Computed values

BaCaHf2O6 (space group P4/mmm), on the lattice of SrCaHf2O6 / GGA-PBEsol / mean nearest-neighbour distance: 2.206 Å / ⟨d⟩ from the Ba site to its 12 NNs: 2.903 Å
SnGeO2S2 (space group Cmmm), on the lattice of PbGeO2S2 / GGA-PBE / mean nearest-neighbour distance: 2.182 Å / ⟨d⟩ from the Sn site to its 4 NNs: 2.271 Å